Computed values

Formula & Symmetry & Case & lab value & Theory & E_form [eV/atom] \\
\hline
tetragonal barium manganese oxide Ba3MnO5 & I4/mcm, no. 140 & - & - & PBE & -2.40 \\
MoCl2 & C2/m & - & MoCl2 (Cmce): formation enthalpy -288.6 kJ/mol (298 K) & r2SCAN+U+rVV10 & -1.02 \\
hexagonal manganese iron gallium selenide Mn3FeGaSe6 & P63, no. 173 & - & - & r2SCAN & -0.72 \\
orthorhombic Y3B10C4 & Amm2, no. 38 & spin-restricted & - & r2SCAN & -0.41 \\
Sr2IrH5 & I4mm & - & - & PBE & -0.59 \\
ZnAl2Te4 & Pc & - & - & r2SCAN & -0.57 \\
orthorhombic intermetallic CaLa2Au3Pb3 & Imm2, no. 44 & - & - & r2SCAN & -0.79 \\
trigonal titanium niobium carbide TiNbC & P3m1, no. 156 & - & - & r2SCAN+rVV10 & -0.65 \\
monoclinic SiIBr2 & C2/m, no. 12 & - & - & r2SCAN+D4 & -0.69 \\
cubic ruthenium vanadium telluride RuVTe & F-43m, no. 216 & - & - & r2SCAN & -0.20 \\
rhombohedral sodium cadmium bromide NaCdBr3 & R-3, no. 148 & - & - & r2SCAN+rVV10 & -1.32 \\
orthorhombic potassium copper scandium sulfide KCuSc2S4 & Cmcm, no. 63 & - & - & r2SCAN & -1.77 \\
hexagonal hafnium tantalum nitride HfTaN2 & P63/mmc, no. 194 & - & - & PBE & -1.27 \\
orthorhombic NaGeB3 & Pnnm, no. 58 & - & - & r2SCAN & -0.09 \\
tetragonal calcium iron nitride CaFe3N4 & I-42m, no. 121 & - & - & r2SCAN & -0.30 \\
chalcopyrite AgFeSe2 & - & - & - & HSE06 & -0.41 \\